DFT results

ordered Sn0.5Si0.5O2 in Cmmm, No. 65; DFT (PBEsol); min. optical phonon freq. at Γ (imag. as negative): 135.0 cm⁻¹; mean phonon thermal conductivity κ_ph at a temperature of 300 K: 30.73 W/(m·K); directionally averaged lattice thermal conductivity at 300 K without isotope scattering: 32.02 W/(m·K)
Cs2RbZn3H9 in R-3m, No. 166; HSE06 hybrid DFT; ΔH_f: -0.04 eV atom⁻¹
TiZrVSe6 in R3; r2SCAN+rVV10; average volume per atom: 22.7 Å³/atom
ilmenite-type ZnSiO3, under 2.5 GPa pressure; r2SCAN+D3(BJ); min. optical phonon freq. at Γ (imag. as negative): 156.7 cm⁻¹; direction-averaged optical dielectric constant: 3.514; isotropically averaged refractive index n(λ → ∞): 1.875; Δn (n_e − n_o): 0.021 [measured: ZnSiO3 (amorphous) at ambient pressure: refractive index = 1.65 (at 589 nm)]